{"compound": "AuMn", "space_group": "Pm-3m", "method": "PBEsol", "remark": "not the ground state", "bulk elastic modulus [GPa]": 136}
{"compound": "ZrSSe", "system": "2D form", "method": "WC", "remark": "doubtful", "E_vac − E_CBM [eV]": 5.2}
{"compound": "NiClI", "system": "2D form", "method": "PBE", "highest spin moment of any atom [μB]": 1.337}
{"compound": "ordered GaSe0.5S0.5", "space_group": "P-6m2", "method": "PBE+D3(BJ)", "bulk elastic modulus [GPa]": 33}
{"compound": "ordered Ga0.6Al0.4P", "space_group": "Imm2", "method": "HSE06@PBE", "calculated energy gap [eV]": 2.3}
{"compound": "FeSbI", "space_group": "Pmn21", "method": "r²SCAN", "remark": "without LO-TO splitting", "ω_max(Γ) [cm-1]": 256}
{"compound": "CuHgS2", "space_group": "P-6m2", "method": "LDA", "remark": "doubtful: it includes the strain energy of another functional's geometry", "enthalpy of formation [eV atom⁻¹]": 0.0}
{"compound": "ordered Zn0.5Cd0.5Te", "space_group": "P3m1", "system": "uniaxial strain ε = -2.25% along [11-20]", "method": "optB88-vdW", "average electron effective mass [m0]": 0.06}
{"compound": "Ti4CN3", "space_group": "C2/m", "system": "+2.4% biaxial strain in the (001) plane, other dimensions held", "method": "PET-OMat-S (machine-learned potential)", "strain energy Es [meV atom⁻¹]": 20.72, "direction-averaged in-plane stress σip (positive for tension) [GPa]": 13.47}
{"compound": "Cs2CuScCl6", "space_group": "P-3m1", "method": "PET-OMAD-S (machine-learned potential)", "atomic volume [Å³ per atom]": 27}
{"compound": "CuSbF4", "space_group": "Cmmm", "system": "at 8 GPa", "method": "PBE+rVV10L", "atomic volume [Å³ per atom]": 14}
{"compound": "brookite TiO2", "space_group": "Pbca", "system": "-2% uniaxial strain along [001]", "expt.": "unstrained TiO2 (anatase, I41/amd): hole mass = 0.8 m_e (298 K)", "method": "PBE", "reciprocal of the direction-averaged inverse hole effective mass [m0]": 1.561, "strain energy Es [meV atom⁻¹]": 2.868, "stress along the uniaxial loading direction (positive for tension) [GPa]": -4.034}